Calculated properties

compound, space group, system, method, remark, result
RhCo3Pt2, No. 10, -, r2SCAN, -, enthalpy of formation -0.10 eV per atom
CsRbLa2O4, No. 187, -1.5% biaxial strain in the (0001) plane, HSE06, -, computed bandgap energy 4.42 eV
CoNi5, No. 189, on the lattice of CoPd5, PBEsol, -, mean nearest-neighbour (NN) spacing 2.693 Å; average of the 12 shortest interatomic distances from the Ni site 2.711 Å
Pb3Si5Ge8, No. 160, -, r2SCAN+rVV10, doubtful: it includes the strain energy of another functional's geometry, enthalpy of formation 0.20 eV per atom
VMoSe4, No. 187, -, LDA, doubtful, volume 18.8 Å³/atom
mercury(II) cyanamide, No. 14, "+2.4% uniaxial strain along [001], other dimensions held", rVV10, without LO-TO splitting, highest phonon wavenumber at q = 0 (without LO–TO splitting) 2024 cm⁻¹
B2 cobalt aluminide, No. 221, -, HSEsol, -, volume 10.9 Å³/atom
Cs3RbLi2P2, No. 6, +3% uniaxial strain along [100], PBEsol, -, energy difference ΔE with respect to the unstrained lattice 0.683 meV atom⁻¹; stress along the uniaxial loading direction (positive for tension) 0.211 GPa
Ca2FeN2, No. 12, -, r2SCAN, not the ground state, electronic DOS in a window of about ±0.4 eV centered on the Fermi energy 0.237 states/eV per atom; spin polarization P close to the Fermi level -31.18 %; largest atomic spin magnetic moment 1.723 μB
ZnAlBO4, I-4, -, r2SCAN, -, lowest Γ-point phonon frequency excluding acoustic modes (imaginary reported as negative) 184.2 cm⁻¹; direction-averaged optical dielectric constant 2.970; mean long-wavelength refractive index 1.723; birefringence Δn (ne − no) -0.005
SrCd3S4, P4/mmm, -, PET-OMAD-S (machine-learned potential), -, volume 21.5 Å³/atom
Mg3ZnSe4, R-3m, -, PET-MAD-S 1.6 (machine-learned potential), -, enthalpy of formation -1.23 eV per atom
In2AlGaAs2Sb2, No. 6, -, B3LYP, -, volume 29.9 Å³/atom
BaCu2As2, No. 129, -, OFR2, -, enthalpy of formation -0.59 eV per atom
BaRaCaWO6, No. 216, -, PBEsol, -, electron effective mass m* 0.76 m_e
Ta2MoLi, P4/mmm, -, PET-MAD-S 1.6 (machine-learned potential), -, volume 16.3 Å³/atom
CrCuTe4, No. 10, -, r2SCAN, -, volume 27.0 Å³/atom
MgCdSSe, No. 160, -2.25% biaxial strain in the (0001) plane, r2SCAN, -, unit-cell parameter a 4.071 Å; cell length c 20.90 Å; density ρ 4.115 g cm⁻³; mean nearest-neighbour (NN) spacing 2.508 Å; shortest S–X distance (X in the first shell) 2.466 Å; longest center-to-vertex distance in the S coordination polyhedron 2.536 Å
HfLuB4, Pmmm, -, LDA, -, electronic DOS in a window of about ±0.2 eV centered on the Fermi energy 0.189 states/eV per atom
InAlPAs, No. 160, -, PET-OMAD-S (machine-learned potential), -, G_VRH 32.43 GPa; Hill-averaged Young's modulus 83.44 GPa; elastic stiffness coefficient c11 116.6 GPa; elastic stiffness coefficient c12 44.05 GPa; elastic stiffness coefficient c13 34.73 GPa; elastic stiffness coefficient c33 125.9 GPa
HfSn3SSe7, No. 156, -2.4% biaxial strain in the (0001) plane, LDA, -, energy difference ΔE with respect to the unstrained lattice 12.68 meV atom⁻¹; mean in-plane stress σ∥ (positive = tensile) -3.547 GPa
scandium tantalate, No. 14, -, LDA, -, hole effective mass mh* harmonically averaged over directions 2.588 m_e
SrAgPdGe2, No. 119, -, r2SCAN+SOC, -, volume 20.5 Å³/atom
Al2CO, I-42d, -2% uniaxial strain along [100], PBEsol, -, lowest Γ-point phonon frequency excluding acoustic modes (imaginary reported as negative) 261.0 cm⁻¹; directionally averaged lattice thermal conductivity κL at 300 K 44.21 W/(m K); κ_lat ⊥ c at 300 K 42.25 W/(m K); lattice contribution to the c-axis thermal conductivity at 300 K 48.12 W/(m K); average κL at 300 K (isotopically pure) 44.27 W/(m K)